Computed values

| formula | symmetry | system | method | result | measured |
|---|---|---|---|---|---|
| tetragonal strontium palladium tin phosphide (SrPd<sub>2</sub>SnP) | I4mm, no. 107 | (001) in-plane biaxial strain of -2.4% | DFT (r2SCAN) | density of states within about 0.2 eV of the Fermi energy 0.468 states/eV per atom; energy difference ΔE with respect to the unstrained lattice 8.950 meV per atom; average in-plane stress (tensile positive) -2.763 GPa | - |
| trigonal CV<sub>2</sub> | P-3m1, no. 164 | - | DFT (r2SCAN) | density of states within about 0.2 eV of the Fermi energy 0.418 states/eV per atom; mean magnitude of the group velocity on the Fermi surface 2.375 10⁵ m/s | - |
| cubic S (elemental sulfur) | Pm-3m, no. 221 | at a pressure of 1.5 GPa | DFT (r2SCAN) | density of states within about 0.2 eV of the Fermi energy 0.433 states/eV per atom; isotropic shear modulus μ (Hill approximation) 17.35 GPa; Young's modulus E in the Hill approximation 49.12 GPa; elastic constant C<sub>11</sub> 134.6 GPa; elastic constant C<sub>12</sub> 78.71 GPa; elastic constant C<sub>44</sub> 12.48 GPa | S (Fddd) at ambient pressure: Young's modulus 19.5 GPa; S (orthorhombic, Fddd) at ambient pressure: shear modulus 5.3 GPa (single crystal, 298 K, isotropic average) |
| cubic tantalum(IV) carbide | - | (001) biaxial strain, ε<sub>∥</sub> = +1.6%, ε<sub>⊥</sub> = 0 | DFT (PBEsol) | density of states within about 0.2 eV of the Fermi energy 0.316 states/eV per atom; mean magnitude of the group velocity on the Fermi surface 9.512 10⁵ m/s; energy difference ΔE with respect to the unstrained lattice 15.23 meV per atom; average in-plane stress (tensile positive) 13.44 GPa | - |
| tetragonal Zr-Cr-Ag compound Zr<sub>2</sub>CrAg | P4/mmm, no. 123 | - | revTPSS | density of states within about 0.2 eV of the Fermi energy 1.020 states/eV per atom; mean magnitude of the group velocity on the Fermi surface 3.019 10⁵ m/s | - |
| monoclinic Fe-Pd-Pt-Ni compound Fe<sub>3</sub>Pd<sub>3</sub>Pt<sub>2</sub>Ni<sub>2</sub> | Pm, no. 6 | - | DFT (PBEsol) | density of states within about 0.2 eV of the Fermi energy 0.947 states/eV per atom; DOS spin polarization near E<sub>F</sub> -55.40 %; maximum site-projected spin moment 2.933 μB | - |
| tetragonal Ca-Sc-Pt compound CaSc<sub>2</sub>Pt<sub>3</sub> | P4/mmm, no. 123 | uniaxially strained by +1.5% along [001] | DFT (PBEsol) | density of states within about 0.2 eV of the Fermi energy 0.536 states/eV per atom; energy difference ΔE with respect to the unstrained lattice 1.107 meV per atom; uniaxial stress (tension positive) 1.373 GPa | - |
| cubic magnesium lanthanum oxide (MgLa<sub>3</sub>O) | Pm-3m, no. 221 | uniaxially strained by -2% along [001] | OFR2 | density of states within about 0.2 eV of the Fermi energy 0.781 states/eV per atom | - |